Calculated properties

When an unsupported 10-cation-layer (111) slab cleaved from ferroelectric o-HfO$_2$ (Pca21) (P ∥ c, OH⁻(ads) on the P+ face and H⁺(ads) on the P− face, 1 of each per 45 Å² cell) is calculated with r2SCAN+rVV10 (remark: not checked against measurements), the mean bond length ⟨d⟩ between OH and its 2 cation neighbours on the face with positive bound charge is 2.25 angstrom and the average Bader charge of OH coordinated to 2 cations on the positively polarized surface is -0.68 e.